Computed values

rutile GeO2 in P42/mnm, Hf on Ge's site, neutral, 1e20 defects/cm³ by r²SCAN + T-matrix and Boltzmann transport (remark: this method missed its lab check) -> mean phonon-defect scattering rate (1.5 THz) 2.1 ns⁻¹, mean phonon-defect scattering rate (2 THz) 180 ns⁻¹, mean phonon-defect scattering rate (3 THz) 32 ns⁻¹, mean phonon-defect scattering rate (4 THz) 130 ns⁻¹, mean phonon-defect scattering rate (6 THz) 67 ns⁻¹, mean phonon-defect scattering rate (8 THz) 70 ns⁻¹
gas-phase ion-pair formation e⁻ + GeH2(NMe2) → GeH(NMe2)⁺ + H⁻ + e⁻ by r²SCAN-D4//ωB97X-D3(BJ) (remark: not checked against measurements) -> thermochemical threshold energy at 0 K 9.32 eV
α-Al2O3 (0001) (hydroxylated, bridging OH: 15.3 nm⁻²), surface O atom (bonded to H and 2 Al, and to Hf of the adsorbate; donating 2 H bonds to O; level with the adsorbate-free surface's top heavy atom) beside the adsorbed product of the step O-H* + HfBr4 → O-HfBr3* + HBr, coverage = 0.73/nm2 by HSE06 ΔSCF on r²SCAN+rVV10 geometries (remark: its lab check passed, but had no case like this; the product may have lower forms) -> core-level O 1s binding energy (from the vacuum level of the adsorbate-free surface, calibrated to one measured line) 536.25 eV, core-level O 1s binding-energy shift (relative to the substrate's own line) 2.10 eV
bare Cu(111), reaction C6H4N3* + H2O → benzotriazole + OH* at a full inhibitor layer of benzotriazole (bound by benzotriazole → C6H4N3* + ½ H2; 4.7 per nm²), 1.48 nm² cell, gas at 10 Pa by transition-state theory on optB88-vdW//r²SCAN+rVV10 (remark: r2SCAN+rVV10 missed its lab check on layers' densities and losses; other bonds change too) -> Arrhenius activation energy of desorption of the gaseous product (250 °C) 1.25 eV, log10 of the rate constant of desorption of the gaseous product in s⁻¹ (250 °C) 6.8
O-vacancy defect near the interface between Al2O3 and GaN(0001), 0.8 Å into the amorphous Al2O3 from interface 1, the Ga face, (0001), of GaN against Al2O3, total charge 0, reaction: the O vacancy + H2 → 2 H on its cations by HSE06 (remark: one path at one site in one model; not checked against measurements) -> energy of the initial state relative to the neutral site alone and H2 in the gas 0.82 eV, energy of the transition state relative to the neutral site alone and H2 in the gas 2.07 eV, energy of the final state relative to the neutral site alone and H2 in the gas -0.09 eV
amorphous form of In2O3, In atom (neighbours O at 2.07, 2.07, 2.15, 2.15 and 2.29 Å; nearest metal In at 3.24 Å; 2.43 Å from the defect) at an O vacancy (charge +2; the missing O was bonded to 3 In; nearest metals In at 2.4 Å, In at 2.6 Å, In at 2.8 Å, In at 3.8 Å and In at 3.9 Å) by HSE06 ΔSCF on r²SCAN geometries (remark: not checked against measurements; a learned potential made the glass; without the cell's charged background, about 0.2 eV higher per unit of positive charge) -> core-level In 3d binding-energy shift (relative to its element's mean in the defect-free film) 0.35 eV
substitutional Cu on the Si site 3.1 Å below the Ni-terminated δ-Ni2Si(100) surface, unit cell with b < a < c by BEEF-vdW on rescaled rev-vdW-DF2 geometries (remark: the same calculation in rev-vdW-DF2 missed its lab check on pure metals; the clean slab may be magnetic) -> substitution energy (Cu taken from solid Cu, Si returned to solid Si) 1.79 eV
gas-phase reaction AlHEt2 → AlEt2 + H by CCSD(T)//PBE0-D3(BJ) (remark: not checked against measurements) -> bond dissociation enthalpy at 298 K 355.1 kJ/mol